Computed values

## breakup of free C$_{3}$F$_{3}$⁺ into the C$_{2}$F⁺ fragment ion and its neutral partner CF$_{2}$, parent molecule: trifluoropropargyl radical
ωB97M-V//ωB97X-D3(BJ) results
remark: not checked against measurements
dissociation energy at 0 K: 6.93 eV

## gas-phase reaction BeBr$_{2}$⁻ → BeBr⁻ + Br
ωB97M-V//ωB97X-D3(BJ) results
remark: not checked against measurements
dissociation energy at 0 K: 3.87 eV